crystal  case  method  remark  result
phosphorus atom adsorbed on the Al/Ni termination of NiAl(110)  most favorable site, 1.4 P atoms nm⁻²  rev-vdW-DF2  -  Δz of P from the topmost clean-surface atoms (positive outward) 1.38 Å; shortest d(P–Ni) 2.23 Å; shortest d(P–Al) 2.47 Å; atoms-in-molecules (AIM) charge of phosphorus -0.95 e
interstitial P in the subsurface of Si-terminated PtSi(011)  a, b, c labelled so that b < a < c, 1.3 P atoms per square nanometre, most stable site 2.37 to 4.73 Å beneath the surface  rev-vdW-DF2  metastable, as a structure with a displaced host atom lies lower  Δz of P from the topmost clean-surface atoms (positive outward) -5.43 Å; shortest d(P–Si) 2.19 Å; shortest d(P–Pt) 2.31 Å; atoms-in-molecules (AIM) charge of phosphorus -0.74 e